Simulation summary

formula & system & theory & remark & lg(k_des/s⁻¹) at T = 200 °C & lg(k_des/s⁻¹) at T = 300 °C & lg(k_des/s⁻¹) at T = 400 °C \\
\hline
SiBrI3 bound to the Si-terminated (210) face of TiSi (unit cell with b < c < a) & - & detailed balance with unit sticking on r²SCAN+rVV10//rev-vdW-DF2 & the same calculation in rev-vdW-DF2 missed its lab check on binding energies; an adsorbate has partly split; some starts fell apart, so it may be short-lived & -5.9 & -2.0 & 0.7 \\
SiCl3I adsorbate on the silicon-terminated (112) face of tetragonal-phase WSi2 & - & detailed balance with unit sticking on r²SCAN+rVV10//rev-vdW-DF2 & the same calculation in rev-vdW-DF2 missed its lab check on binding energies & 11.6 & 12.4 & 12.9 \\
HCOOH* on Ir(111) & - & detailed balance with unit sticking on r²SCAN+rVV10//rev-vdW-DF2 & the same calculation in rev-vdW-DF2 missed its lab check on binding energies & 6.8 & 8.5 & 9.6 \\
Si(CH3)3(N(CH3)2) adsorbed on Mo(110) & - & detailed balance with unit sticking on rev-vdW-DF2 & this method missed its lab check on binding energies & 6.9 & 8.9 & 10.2 \\
SiCl3N(C(CH3)(NCH3))(CH3) on Co/Si-terminated CoSi(100) & - & detailed balance with unit sticking on optB88-vdW//rev-vdW-DF2 & the same calculation in rev-vdW-DF2 missed its lab check on binding energies; a lower, chelated state may have been missed & 5.4 & 7.8 & 9.5 \\
N2H4* on Pt(111) & - & detailed balance with unit sticking on RPBE//rev-vdW-DF2 & the same calculation in rev-vdW-DF2 missed its lab check on binding energies & 9.1 & 10.3 & 11.1 \\
Al(dmap)Cl2 adsorbed on Al-terminated θ-CuAl2(001) & dmap: 1-dimethylamino-2-propoxide & detailed balance with unit sticking on rev-vdW-DF2 & this method missed its lab check on binding energies & -0.9 & 2.3 & 4.6 \\
AlH2I adsorbate on the Al/Rh-terminated RhAl(110) facet & - & detailed balance with unit sticking on RPBE//rev-vdW-DF2 & the same calculation in rev-vdW-DF2 missed its lab check on binding energies; a bond is so stretched that an adsorbate may be little more than its pieces; some starts fell apart, so it may be short-lived & -10.9 & -6.2 & -3.0 \\
MoO2Br adsorbed on Si-terminated tetragonal MoSi2(112) & - & detailed balance with unit sticking on optB88-vdW//rev-vdW-DF2 & the same calculation in rev-vdW-DF2 missed its lab check on binding energies; the surface itself rearranges & -31.9 & -23.0 & -16.9 \\
SiH3OH adsorbate on Ru/Si-terminated RuSi(110) in the CsCl structure & - & detailed balance with unit sticking on optB88-vdW//rev-vdW-DF2 & the same calculation in rev-vdW-DF2 missed its lab check on binding energies & 0.8 & 3.6 & 5.6 \\
EtCpH adsorbed on Si-terminated CoSi2(111) & EtCpH: 1-ethylcyclopentadiene & detailed balance with unit sticking on rev-vdW-DF2 & this method missed its lab check on binding energies & 7.4 & 9.5 & 10.9 \\
HCl(ads) on RuAl(100) with Al termination & - & detailed balance with unit sticking on r²SCAN+rVV10//rev-vdW-DF2 & the same calculation in rev-vdW-DF2 missed its lab check on binding energies & 11.2 & 11.6 & 12.0 \\